First-principles data

In4NP2As (R3m) / PBE / lattice constant a 4.091 Å / lattice parameter c 40.43 Å / calculated density 5.186 g/cm³ / mean distance to the closest neighbouring atom 2.447 Å